Simulation summary

4H-silicon carbide, complex formed by the H interstitial and a missing C atom, k configuration on the C sublattice, M(q = 0) = 1 μ_B, M(q = -1) = 0 μ_B by DD-r2SCAN => ΔQ in the one-dimensional configuration coordinate diagram (0/-1) 1.29 amu^½ Å, maximum atomic displacement between charge states 0 and -1 0.13 Å
alpha-quartz silica, complex formed by the Li interstitial and a N-on-O substitution, N↑ − N↓ equivalent to 1 μB at q = -1 and 0 μB at q = -2, higher-lying local minimum at q = -2 by DD-r2SCAN (remark: one charge is never the lowest (negative U); the pair isn't bound at some charges) => ΔQ in the one-dimensional configuration coordinate diagram (-1/-2) 4.85 amu^½ Å, maximum atomic displacement between charge states -1 and -2 0.53 Å
alpha-alumina (R3̄c, no. 167), Ta-on-Al substitution, net magnetization 3 μB (q = -1), 2 μB (q = -2) by HSE06 => ΔQ in the one-dimensional configuration coordinate diagram (-1/-2) 6.45 amu^½ Å, maximum atomic displacement between charge states -1 and -2 1.10 Å
hafnium oxide (Pca2₁, no. 29), N-on-O substitution, O site type: 4 × Hf at mean 2.18 Å, spin polarization 0 μB at q = +5 and 1 μB at q = +4, metastable minimum used for q = +5 by HSE06 (remark: it has rearranged away from the named sites; one charge is never the lowest (negative U); an unsure charge correction; a lower structure may be missing) => ΔQ in the one-dimensional configuration coordinate diagram (+5/+4) 3.29 amu^½ Å, maximum atomic displacement between charge states +5 and +4 0.18 Å
V_N near the Al₂SiO₅/GaN(0001) interface, 1.5 Å into the GaN from interface 1 (Ga-face (0001) GaN against Al₂SiO₅), site bonded to 4 Ga by HSE06 (remark: one site in one model; the defect moves or rebonds away from this site; this method missed its lab check; includes rebonding) => ΔQ = (Σ m_i ΔR_i²)^½ between charge states +1 and -1 17.9 amu^½ Å
cassiterite (tin dioxide), Ti-on-Sn substitution, net magnetization 1 μB (q = +1), 0 μB (q = 0) by HISS => ΔQ in the one-dimensional configuration coordinate diagram (+1/0) 3.27 amu^½ Å, maximum atomic displacement between charge states +1 and 0 0.24 Å
Ga vacancy near the pseudomorphic Al₀.₂₅Ga₀.₇₅N/GaN(0001) interface, d = 6.1 Å into Al₀.₂₅Ga₀.₇₅N from interface 2, (0001̄) N-face of GaN abutting Al₀.₂₅Ga₀.₇₅N, NN: 4 N by HSE06 (remark: one site in one model; the defect moves or rebonds away from this site; includes a wider rearrangement of the stack; not converged with the cell's size; this method missed its lab check; includes rebonding) => ΔQ = (Σ m_i ΔR_i²)^½ between charge states +3 and 0 11.6 amu^½ Å
C (Fd-3m), N on C's site, net spin 1 μB at charge 0 and 0 μB at charge -1 by DD-r2SCAN => ΔQ in the one-dimensional configuration coordinate diagram (0/-1) 0.58 amu^½ Å, maximum atomic displacement between charge states 0 and -1 0.13 Å